Computed values

At the r²SCAN level, a Se_Ta× center in a sheet of TaSe₂ (cell size N_atoms = 36) shows a work function Φ of 5.50 eV.
According to PBEsol+D3(BJ), LiBeAs [#186] has a conduction-band effective mass of 0.34 m_0.
At the HSE level, the (100) surface of Sc2Cu2Zn3 [C2/m] (12.5 Å film) shows a density of electronic states g(E) within roughly 0.2 eV on either side of the Fermi level of 0.500 states/eV per atom.
At the GGA-PBEsol level, a Vac_Ga× center (site 2 of 3) in Sc₄InGa₃N₈ [#156] (cell size N_atoms = 48) (remark: doubtful: the cell isn't fully relaxed) shows a total spin magnetic moment of the cell of 1 μ_B and a largest local magnetic moment (spin contribution) of 0.373 μ_B.
At the GGA-PBEsol level, a Ti_Pt center in PtCu₃ [#221] (site fraction 1/8) shows a density of electronic states g(E) within roughly 0.4 eV on either side of the Fermi level of 0.470 states/eV per atom.
According to LDA, Co substituting for Ni in MoPtNi4 [F-43m] (1 in 16) (remark: doubtful: it includes the strain energy of another functional's geometry) has a ΔE_sub of 0.04 eV.
According to r2SCAN+D3(BJ), a Vac_O× center (2-fold site) in LiCa₂ReO₆ [#12] (cell size N_atoms = 40) has a total spin magnetic moment of the cell of 2 μ_B and a largest local magnetic moment (spin contribution) of 0.389 μ_B.
At the MACE-MPA-0 (machine-learned potential) level, a Pt_Co center in ZrTaCoSi₂ [#119] (site fraction 1/5) shows a ΔE_sub of -0.69 eV.
According to GGA-PBEsol, a Cd_Pt center in 1T-PtTe₂ (site fraction 1/9) has a density of electronic states g(E) within roughly 0.4 eV on either side of the Fermi level of 0.431 states/eV per atom.
According to r²SCAN, a (112̄0)-oriented surface of Ce₂In [#194] (t_film = 5.4 Å) (remark: doubtful) has a work function Φ of 3.75 eV.
According to r²SCAN, Ba₂Sr₂SiGe [#115] has a ΔE_mix vs. F4̄3m BaSrSi and F4̄3m BaSrGe of -0.017 meV/atom.
At the HISS level, a (112̄0)-oriented surface of MgLa₂VO₆ [#148] (t_film = 11.1 Å) (remark: doubtful: this k-mesh is coarse for a metal) shows an E_vac − E_CBM of 2.76 eV.
According to r2SCAN+D3(BJ), a Bi_Te center (site 6 of 7) in Zr₃TiSeTe₇ [#156] (site fraction 1/21) has a density of electronic states g(E) within roughly 0.4 eV on either side of the Fermi level of 0.415 states/eV per atom.
At the PET-MAD-S 1.6 (machine-learned potential) level, a (110)-oriented surface of Ra₂TlTaO₆ [#225] (t_film = 6.0 Å) shows a surface energy σ of 1.06 J/m2.
At the HSE level, the (100) surface of Ba2As [I4/mmm] (9.8 Å film) shows a work function Φ of 1.97 eV.
At the HSE level, a slab model of the (110) surface of BaVS₃ (about 11 Å thick, with oxygen in place of the outermost sulfur) (remark: doubtful) shows an E_vac − E_CBM of 3.18 eV.
At the HSE03 level, a (010)-oriented surface of ScInGa₂N₄ [#12] (t_film = 6.3 Å) shows an ionization potential (IP) of 4.73 eV.
At the r2SCAN+SOC level, a (101̄0)-oriented surface of Sc₃AsS₂ [#164] (t_film = 6.4 Å) shows a density of electronic states g(E) within roughly 0.2 eV on either side of the Fermi level of 0.433 states/eV per atom.
At the r²SCAN level, the (001) surface of VSnS4 [P21/c] (9.3 Å film) shows a net spin moment of 0.28 μ_B/atom.
At the r2SCAN+D3(BJ) level, a sheet of HfTiSnS6 [R3] (1 layer) (remark: doubtful) shows an ionization potential (IP) of 6.75 eV.
At the r²SCAN level, the (11-20) surface of PtPdNi2 [R-3m] (6.6 Å film) shows a surface energy σ of 1.95 J/m2.
According to PBEsol+U, UOS [P4/nmm] has a largest local magnetic moment (spin contribution) of 1.676 μ_B. Measurements on UOS (P4/nmm) find an ordered moment of 1.9 μB (for U, 4.2 K).
At the PET-OMat-S (machine-learned potential) level, a (100)-oriented surface of Co₂Al [#65] (t_film = 4.0 Å) shows a surface energy σ of 2.04 J/m2.
According to SevenNet-0 (machine-learned potential), In₅GaPAs₅ [#8] has a ΔEf of -0.24 eV atom⁻¹.